Computed values

[r2SCAN meta-GGA] trigonal CaAg2S2 (P-3m1): electronic part of the relative permittivity (ε_el) = 6.45, frequency of the lowest-lying optical mode = 79 cm⁻¹, highest Γ-point phonon frequency including LO–TO splitting = 293 cm⁻¹, frequency of Ag vibrating in phase with its periodic images = 79 cm⁻¹
[r2SCAN meta-GGA] tetragonal BeCN2 (I-4m2): electronic part of the relative permittivity (ε_el) = 3.49, minimum optical phonon frequency at q = 0 = 368 cm⁻¹, highest Γ-point phonon frequency including LO–TO splitting = 2307 cm⁻¹
[r2SCAN meta-GGA] pyrite-type CdSe2: electronic part of the relative permittivity (ε_el) = 8.91
[r2SCAN meta-GGA] NaMgBO3 (C2/m): electronic part of the relative permittivity (ε_el) = 2.28